Calculated properties

We ran r²SCAN on HSE06 geometries on the complex formed by interstitial Li and a C-on-Si substitution in alpha-quartz silica (charge 0, spin 1/2, about C1 symmetry, nucleus: C with 3 O at 1.32 to 1.40 Å, part of the defect and with the most spin) and found that its net spin within the atom's Voronoi cell is 0.677 electrons.

We ran r²SCAN on a learned potential's geometries on an extra F atom in amorphous W4N (mean over cells) (remark: an unconverged hop may be higher; a learned potential made the glass) and found that its mean jump length a along the easiest percolation path is 1.8 Å.

When GaN(10-10), starting from the clean surface, with 2.0 N per nm² each exchanged for 3 F (0.99 nm² cell) is calculated with r²SCAN+rVV10, the mean Bader charge of added F bonded to 1 Ga is -0.72 e and the ⟨d(F–Ga)⟩ for added F bonded to 1 Ga is 1.742 Å.

We ran DD-RSH-CAM on a F-on-Se substitution in Zn₄SeS₃ (space group P-43m, #215) (an ordered alloy) and found that its nearest-neighbor F-Zn distance (charge state +1) is 2.02 Å, its magnitude of the F displacement from its lattice site for defect charge +1 is 0.38 Å, its nearest-neighbor F-Zn distance (charge state -1) is 1.92 Å and its magnitude of the F displacement from its lattice site for defect charge -1 is 1.16 Å.

We ran HSE06 ΔSCF on an N atom (bonded to 3 Si at 1.72 to 1.76 Å; 3.4 Å from the defect's centre; 3.9 Å into the amorphous Si4O5N2 from the interface) at an N dangling bond (backed by two Si) with added F (charge 0; 3.7 Å into the amorphous Si4O5N2 from the interface) in a stack of Si(001) with an overlayer of Si₄O₅N₂ (remark: atoms' shifts narrowly missed their lab check; one small model of the interface) and found that its N 1s chemical shift relative to the same atom in the absence of the defect is 0.26 eV.

When an individual sodium atom adsorbed on Si(111) whose outermost atoms are each terminated by one chlorine atom is calculated with transition-state theory on PBEsol with r²SCAN+rVV10's prefactor (remark: the same calculation in r2SCAN+rVV10 missed its lab check on barriers; only a scale, as the barrier is under 3 kT), the hop frequency per pathway in the easiest direction at 400 °C is 3.2e+11 s⁻¹.

When a Ga atom (neighbours O at 1.82, 1.83 and 1.88 Å; H at 1.67 Å; nearest metal Ga at 2.78 Å; 1.67 Å from the defect) at an O vacancy holding one H (charge -1; as H on metal; the missing O was bonded to 2 In and 2 Ga; nearest metals Ga at 1.7 Å, Ga at 1.9 Å, In at 2.9 Å, In at 3.4 Å and In at 3.4 Å) in a-In–Ga–Zn–O with cation ratio In:Ga:Zn = 3:2:1 is calculated with r²SCAN ΔSCF (remark: not checked against measurements; a learned potential made the glass; it may ionize in a larger cell; metals trap two of the electrons, and in HSE06 such forms are almost never as stable as charge +1; includes a lasting rearrangement of the glass; without the cell's charged background, about 0.2 eV higher per unit of positive charge), the Ga 2p XPS binding energy shift vs. the mean over Ga atoms in the defect-free film is 0.61 eV.

We ran r²SCAN on cation-codoped polar orthorhombic ZrO₂ containing Sr (3.12% of cation sites) and W (3.12% of cation sites) (stress-free, one quasi-random Zr30SrWO64 cell, uniform polarization reversal with oxygen crossing the cation planes, through Pbcm) (remark: not checked against measurements) and found that its barrier height for polarization switching is 138.5 meV per formula unit, its end-point energy difference of the switching path (final minus initial) at fixed dopant arrangement is 0.9 meV per formula unit and its spontaneous polarisation along c, taken as half the switched charge is 69.5 μC cm⁻².